Calculated properties

r²SCAN+rVV10 gives an N atom (in N2O; bonded to N, and to C of the surface) of reacted N2O (turned into CH3N2O (with CH3 from the slab, on Si)) on Si(111), with one CH3 on each top Si atom (coverage 0.87 per nm²) (remark: other products may be lower) a bond length N-N of 1.22 Å, a bond length N-C (to the surface) of 1.46 Å and a height above the adsorbate-free surface's top heavy atom of 1.7 Å.